First-principles data

Crystal & Symmetry & Theory & Volume [Å³/atom] \\
\hline
zinc-blende BePo & F-43m & r2SCAN & 25 \\
BaUO3 & Pnma & r2SCAN & 17 \\